First-principles data

At the DFT-PBE level, Ag₂CuSn (100) [Pmn2₁] (9.2-Å-thick slab) (remark: doubtful: it includes the strain energy of another functional's geometry) shows a surface formation energy of 0.58 J/m².
At the DFT-PBE level, Al_Si in wurtzite silicon carbide (5.56% Al doping, -0.5% biaxial strain in the (0001) plane) shows a calculated maximum gap around the Fermi energy of 2.152 eV and a calculated E_LUMO − E_HOMO of 0.000 eV. When undoped SiC (2H, P63mc) is measured, the band gap is 3.3 eV (298 K, indirect, approximate).
At the r2SCAN+SOC level, the (0001) surface of PaPt3 [P63/mmc] (10.1 Å film) (remark: doubtful: it includes the strain energy of another functional's geometry) shows a surface formation energy of 1.47 J/m².
At the PBE+D3 level, 2H-aluminum phosphide (112̄0) (5.8-Å-thick slab) shows a VBM depth below vacuum of 5.67 eV.
According to PET-OMat-S (machine-learned potential), N_S (6-fold site) in CsFeS₂ [Imm2] (1-in-16 replacement) has a substitution energy E_sub of 1.00 eV.
At the AM05 level, Hᵢ⁰ in HfZrSi₂O₈ [I4̄m2] (36-atom supercell, referenced to the pure elements) (remark: doubtful: it includes the strain energy of another functional's geometry) shows an energy of formation of 2.72 eV.
At the DFT-PBEsol level, the (110) surface of diamond cubic Si [Fd-3m] (15.5 Å film, hydrogen-capped) shows an E_vac − E_CBM of 3.84 eV.
According to PBE+D3(BJ), Te_Mo⁰ in ZrMoS₃Te [P3m1] (24 atoms/cell) has an average outward breathing displacement of the defect's nearest neighbours of 0.141 Å and a largest atomic shift in the host crystal of 0.154 Å.
According to DFT-PBEsol, Si_As in Th₄AsP₃ [Im3̄m] (1-in-4 replacement) has a DOS within ~0.4 eV of EF of 0.686 states/eV per atom.
At the DFT (LDA) level, a 2D slab of NbS₂Cl₂ [C2/m] (1-layer slab) shows a VBM depth below vacuum of 5.83 eV.
According to DFT-PBEsol, Pb_In in InTiF₄ [P4̄3m] (1-in-4 replacement) has a calculated maximum gap around the Fermi energy of 2.153 eV and a calculated E_LUMO − E_HOMO of 0.000 eV.
At the DFT-PBE level, Al_Cd in PbCdTe₂ [R3̄m] (dopant: Al, 14.3%) shows an a-axis lattice constant of 4.469 Å, a unit cell dimension c of 21.94 Å, a mean distance between the dopant and its 6 nearest neighbours of 2.899 Å and an atomic volume change ΔΩ/Ω0 of -0.934 %.